DFT results

Ru (P6$_{3}$/mmc, No. 194), Te substituting for Ru at the I1 intrinsic stacking fault on (0001) by r2SCAN meta-GGA => QTAIM charge of Te in the site adjacent to the fault plane 0.10 e, distance between tellurium and its closest atom, for Te on the site nearest the fault plane 2.726 angstrom, Bader charge of Te far from the fault 0.17 e, Te nearest-neighbour distance far from the fault plane 2.7 angstrom, relaxation volume Ω$_{rel}$ in the bulk-like region distant from the fault 6.2 Å³
diamond (C), vacancy-hydrogen pair (V$_{C}$–H$_{i}$), charge -2, spin 1/2, about Cs symmetry, nucleus: C with 4 C at 1.48 to 1.55 Å, 1.48 Å from the atom with the most spin, mean of 2 alike, the lower in isotropic coupling's size of 2 such by r2SCAN on HSE06 geometries => Voronoi atomic spin population ρ -0.006 electrons
amorphous Al$_{2}$O$_{3}$ film surface with an areal OH density of 7.2/nm², reaction [C2H3O2]* + AlMe3 → Me* + [C2H3O2]AlMe2* (AlMe3 = trimethylaluminium) at a full inhibitor layer of acetic acid (bound by AcOH + OH* → C2H3O2* + H2O; 5.4 per nm²), less one molecule per cell,, 1.11 nm² cell by r2SCAN+rVV10 (remark: not checked against measurements; one patch of a glass that a learned potential made; the reference layer relaxed to a lower form; the slab has a lower form) => apparent activation energy relative to the separated reactants 0.44 eV, barrier height measured from the adsorbed state 1.94 eV
the gas-phase dissociation MoCl(CO)4⁻ → Mo(CO)4 + Cl⁻ by ωB97M-V//ωB97X-D3(BJ) (remark: not checked against measurements) => E$_{diss}$ at 0 K 2.92 eV
a-Si$_{3}$N$_{4}$ with 4.3 NH$_{2}$/nm² and 4.3 NH/nm², HfCl4 adsorbed on a full inhibitor layer of benzoic acid (bound by PhCOOH + NH2* → C7H5O2* + NH3; 4.3 per nm²), 1.16 nm² cell by transition-state theory on HSE06-D3(BJ)//r2SCAN+rVV10 (remark: not checked against measurements; one patch of a glass that a learned potential made; the slab has a lower form; with estimated vibrations) => lg(k$_{des}$/s⁻¹), molecular desorption, T = 150 °C 11.8, lg(k$_{des}$/s⁻¹), molecular desorption, T = 250 °C 12.7
hydrogen–cobalt neutral-atom pair in isolation, lowest electronic state found, head-on collision, by centre-of-mass energy by scalar-relativistic Hartree-Fock (remark: not checked against measurements) => apsis of the collision at 3 eV 1.085 angstrom, apsis of the collision at 10 eV 0.847 angstrom, apsis of the collision at 30 eV 0.623 angstrom, apsis of the collision at 100 eV 0.4252 angstrom, apsis of the collision at 300 eV 0.2827 angstrom, apsis of the collision at 1000 eV 0.155 angstrom
gaseous WCl5(C2H4)⁻, anion of: pentachloro(ethylene)tungsten by ωB97M-V//ωB97X-D3(BJ) => spin multiplicity of the ground state 3
α-quartz SiO$_{2}$ (P3$_{2}$21, No. 154), gallium-nitrogen pair (Ga$_{Si}$–N$_{O}$), charge +1, spin 1/2, about C1 symmetry, nucleus: O with 2 Si at 1.59 to 1.63 Å, 2.72 Å from the atom with the most spin by HSE06 hybrid DFT => principal component of A(¹⁷O) with the smallest absolute value -1.84 MHz, ¹⁷O principal hyperfine coupling constant (middle by magnitude) -1.92 MHz, ¹⁷O A-tensor eigenvalue of largest magnitude -14.3 MHz, core-polarization contribution to the ¹⁷O isotropic hyperfine coupling constant 3.12 MHz
single Ti adatom on the Ni(111) surface by RPBE => shortest adatom–Ni bond length at the saddle point of the hop with the lowest activation energy 2.17 angstrom, height h at the TS of the most favorable hop, above the top atom of the clean surface 1.65 angstrom, Bader charge at the transition state of the lowest-barrier hop 1.05 e, magnitude of the Hirshfeld atomic spin population N↑ − N↓ of the adatom at the easiest hop's saddle point 0.50 μ_B
reaction Mo(PhEt)2* + O* → Mo(PhEt)* + cyclo[C(CH2CH3)CHCH(O)CHCHCH]* on Mo(111), PhEt: ethylbenzene by optB88-vdW//rev-vdW-DF2 (remark: this method puts whole depositions too far uphill) => reaction energy relative to isolated adsorbed species, without coadsorbate interactions -2.34 eV
amorphous-phase AlF$_{3}$, reaction Al(hfac)* + F* + Hhfac(g) → Al(hfac)2* + HF(g) at a top Al atom (originally bonded to 5 F), 1.39 nm² cell by rev-vdW-DF2//r2SCAN+rVV10 (remark: not checked against measurements; crowded by its periodic images; one site of one small amorphous model) => reaction energy of ligand uptake -0.11 eV
Si dangling bond, Si_3 backbonds, near the SiO$_{2}$/Si$_{0.75}$Ge$_{0.25}$(001) interface with Si$_{0.75}$Ge$_{0.25}$ pseudomorphic to Si, 0.8 Å into the Si0.75Ge0.25 from interface 2, total charge 0, reaction: Si• + NH3 → Si-NH2 + H by LC-ωPBE + transition-state theory with a kT/h prefactor (remark: one path at one site in one model; the bonds that change differ from those named; the released atom ends up bonded, not free; not checked against measurements) => log10 of the ZPE-corrected forward rate constant in s⁻¹ at 125 °C -4.9, log10 of the ZPE-corrected forward rate constant in s⁻¹ at 400 °C 2.6
InGaZnO$_{4}$ (amorphous), O atom (neighbours Ga at 1.84 Å (which has 4 O), In at 2.17 Å (6 O), In at 2.22 Å (6 O), In at 2.59 Å (6 O); 3.96 Å from the defect) at an O vacancy holding one H (charge +1; as H on metal; the missing O was bonded to 2 Ga and 1 Zn; nearest metals Zn at 2.2 Å, Ga at 2.2 Å, Ga at 2.4 Å, Zn at 2.8 Å and Ga at 3.2 Å) by HSE06 ΔSCF on r2SCAN geometries (remark: not checked against measurements; a learned potential made the glass; without the cell's charged background, about 0.2 eV higher per unit of positive charge) => O 1s core-level binding energy shift relative to the O average in the defect-free film -0.10 eV
hydrogenated amorphous carbon with 36 atomic percent hydrogen (simulated as C$_{96}$H$_{54}$), reaction C=C + H2O → C(OH)-CH of one molecule with one C=C bond, at one 1.33 Å bond picked as typical, with the attacked C bonded to 3 C, and the double bond's other C to 3 C at angles of 108° and 125° to the bond by r2SCAN+rVV10 (remark: this method missed its lab check on reaction energies; the glass is a bond-switching model) => net reaction energy E$_{rxn}$ (reference: molecule in vacuum and empty glass matrix, negative values favorable) 0.53 eV
gas-phase reaction P(iPr)3 → PH(iPr)2 + propene by PBE0-D3(BJ) => magnitude of the imaginary frequency at the transition state 987 cm-1, d$_{TS}$(C-H), breaking bond 1.958 angstrom, d$_{TS}$(P-C), breaking bond 1.812 angstrom, forming P-H bond length in the transition state 1.455 angstrom
adatom-bearing Cu(111), reaction Cu* + 2 HCl(g) + N2H4(g) → CuCl2(N2H4)(g) + H2(g) at the added Cu atom (originally bonded to 3 Cu), 1.37 nm² cell by RPBE//r2SCAN+rVV10 (remark: not checked against measurements) => overall reaction energy per removed atom -0.71 eV
reaction Co(CH$_{2}$CHCH$_{2}$)(CO)$_{3}$(g) + SiH$_{2}$Cl$_{2}$(g) → Co(SiHCl$_{2}$)(CO)$_{3}$(g) + CH$_{3}$CHCH$_{2}$(g) by transition-state theory with Eckart tunneling on PBE0-D3(BJ)//ωB97X-D3(BJ) (remark: not checked against measurements; part of the path wasn't followed, so the barrier may be higher) => log10 k at 100 °C (high-pressure limit, k in cm³ molecule⁻¹ s⁻¹) -25.0, log10 k at 200 °C (high-pressure limit, k in cm³ molecule⁻¹ s⁻¹) -22.9, log10 k at 300 °C (high-pressure limit, k in cm³ molecule⁻¹ s⁻¹) -21.5, log10 k at 400 °C (high-pressure limit, k in cm³ molecule⁻¹ s⁻¹) -20.5
Hf adatom on free-standing 1H-WS$_{2}$ monolayer with a W monovacancy, where it lands, in a periodic sheet of 80 atoms by r2SCAN+rVV10 => highest occupied molecular orbital (HOMO) energy with respect to the vacuum on the atom's side of the sheet -5.82 eV, absolute LUMO level on the vacuum scale, atom side -5.57 eV
cubic ZrN, nitrogen vacancy by RPBE (remark: not checked against measurements) => relaxation volume 0.3 Å³, formation energy sensitivity to equibiaxial tensile strain in the (001) plane, ∂E$_{form}$/∂ε -8 meV/%, dE_f/dε (uniaxial stress ∥ [100], tensile ε > 0) -3 meV/%
ferroelectric Pca2_1 Hf$_{0.5}$Zr$_{0.5}$O$_{2}$(001) film sandwiched between Mo(110) electrodes under short-circuit conditions, 8 cation planes thick, ordered alloy, bcc Mo strained to fit the film, abrupt single-domain model, polarization counted from cubic fluorite, with Al in place of all the outermost cations and 1/2 O removed for each outermost cation at its top interface by RPBE on r2SCAN+rVV10 geometries (remark: not checked against measurements) => Δ[(φ$_{n}$,top + φ$_{n}$,bottom)/2] between polarization states (up − down) -0.78 eV, up-polarity energy with respect to down polarity -0.31 J/m2
GaAs (F-43m), in tension along [221], other stresses relaxed by r2SCAN meta-GGA => minimum Ga–As distance at maximum stress among atoms that are neighbors in the unstrained crystal 2.45 angstrom, maximum Ga–As bond length at peak stress (bonds as defined in the unstrained crystal) 2.80 angstrom
monoclinic HfO$_{2}$, carbon-lutetium pair (C$_{O}$–Lu$_{Hf}$), charge +2, at a 3-fold site of O, C1 symmetry, atom: the defect's C, with 2 O, 2 Hf and 1 Lu as neighbours by r2SCAN meta-GGA => Einstein wavenumber ν̃_E in the stiffest direction with the remaining atoms held fixed 880 cm-1, ν̃_E (intermediate-stiffness axis, all other atoms fixed) 739 cm-1, ν̃_E (softest axis, all other atoms fixed) 472 cm-1
the gas-phase protolysis IrF6 + CH3OH → Ir(CH3O)F5 + HF by ωB97X-D3(BJ) => length of the newly formed Ir–O bond in the first product 1.85 angstrom, Mayer bond order of the new Ir-O bond in the first product 1.13, charge on Ir in the first product from Hirshfeld population analysis 0.81 e, newly formed H–F bond distance in product 2 0.93 angstrom, H-F Mayer BO (bond formed, product 2) 0.97
GaN (wurtzite), Y content 8.33% of cation sites, stress-free, one quasi-random Ga44Y4N48 cell, single domain by r2SCAN+rVV10 (remark: this method missed its lab check) => piezoelectric charge coefficient (d33) 4.9 pm/V, piezoelectric charge coefficient (d31) -2.3 pm/V, piezoelectric charge coefficient (d15) -3.8 pm/V, d$_{33,f}$ with in-plane substrate clamping, along c 3.39 pm/V
AlI$_{4}$* on Al-terminated Al$_{3}$Ti(110) by r2SCAN+rVV10//rev-vdW-DF2 (remark: the same calculation in rev-vdW-DF2 missed its lab check; a pose with a barely broken bond is lower; some starts fell apart, so it may be short-lived) => energy of formation from Al(s), HI(g) and H$_{2}$(g) -5.85 eV
interfacial B in the Ru(0001)/Ti-TiN(111) coincidence interface (Ti-terminated TiN), substituting for Ru 1.6 Å from the interface plane, one solute atom per 1.01 nm², matched at 16:13 surface cells, rotated by 13.9°, TiN strained by 0.3% and 0.3% by r2SCAN meta-GGA (remark: not checked against measurements; an idealized interface, with no sites tried inside the TiN) => energy change on moving the solute from an interstitial site in bulk Ru to the segregation site -0.45 eV
Cl-decorated O vacancy near the interface of amorphous SiO$_{2}$ on amorphous InGaZnO$_{4}$, 1.2 Å into the amorphous InGaZnO4 from interface 2 by HSE06 hybrid DFT (remark: one site in one model; shallow levels aren't counted) => charge state stable throughout the band gap of amorphous InGaZnO$_{4}$ 1 e
substrate-free Hf$_{0.5}$Zr$_{0.5}$O$_{2}$ film with a thickness of 6 cation layers, cut parallel to the (001) plane of the polar Pca21 crystal, polar axis c, Hf and Zr in alternate planes, 1×2 cell, with 1 × (F⁻ added on the positive face and O replaced by F on the negative face) per 53 Å² cell by r2SCAN+rVV10 (remark: not checked against measurements) => average bond distance in metal layer 1 counting from the positively polarised surface 2.066 angstrom, average bond distance in metal layer 2 counting from the positively polarised surface 2.137 angstrom, average bond distance in metal layer 3 counting from the positively polarised surface 2.127 angstrom, average bond distance in metal layer 4 counting from the positively polarised surface 2.134 angstrom, average bond distance in metal layer 5 counting from the positively polarised surface 2.150 angstrom, average bond distance in metal layer 6 counting from the positively polarised surface 2.068 angstrom
Al3Y (P63/mmc) by PBEsol + defect scattering theory (remark: not checked against measurements) => off-stoichiometry residual resistivity coefficient per at.% Al excess, for Al atoms occupying Y sites at low defect concentration 28.7 uOhm cm
ZnO (P63mc), wurtzite structure, in shear on (10-10) along [0001], other stresses relaxed by r2SCAN meta-GGA (remark: this method missed its lab check; in r2SCAN an instability sets in before the peak) => theoretical strength in shear τ$_{th}$ (first local maximum of the Cauchy stress) 11.5 GPa, ideal-strength-to-shear-modulus ratio 0.294
F_O defect in a-In-Ga-Zn-O with a cation ratio of In:Ga:Zn = 4:1:1, at an O site originally bonded to Ga at 1.98 Å, Zn at 2.05 Å, In at 2.11 Å, In at 2.21 Å by HSE06 (relaxed in HSE06) (remark: a learned potential made the glass; not checked against measurements; one site in one model; may include the glass's own relaxation) => transition level ε(+1/−1) measured down from the CBM -0.75 eV
amorphous In-Ga-Zn oxide (In:Ga:Zn = 3:1:1), Ga atom (with a share of the trapped electrons; neighbours O at 1.85, 1.86 and 1.90 Å; nearest metal Ga at 2.34 Å; 5.69 Å from the defect) at interstitial H (charge -1; as a hydroxyl; nearest metals Ga at 2.5 Å, In at 2.7 Å, In at 3.0 Å, In at 3.0 Å and In at 3.3 Å) by r2SCAN meta-GGA (remark: not checked against measurements; a learned potential made the glass; it may ionize in a larger cell; metals trap two of the electrons, and in HSE06 such forms are almost never as stable as charge +1; includes a lasting rearrangement of the glass; without the cell's charged background, about 0.2 eV higher per unit of positive charge; with the core hole its sign may differ) => ΔE$_{B}$(Ga 1s, initial state) with respect to the pristine-film Ga average -0.16 eV, initial-state contribution to the Ga 1s binding energy shift, referenced to the same atom with no defect present -0.41 eV